{"formula": "Nb₂TeSe₃I₄", "sg": "P1", "xc": "r²SCAN+D4", "magnetic moment [μB/atom]": 0.00}
{"formula": "NiIrSn₂", "sg": "P-3m1", "xc": "r2SCAN", "magnetic moment [μB/atom]": 0.00}
{"formula": "Y₂MgBe₂Si₂O₁₀", "sg": "P2₁", "xc": "r2SCAN", "magnetic moment [μB/atom]": 0.00}
{"formula": "Ti₃O₃N₂", "sg": "C2/c", "xc": "HSE06", "magnetic moment [μB/atom]": 0.00}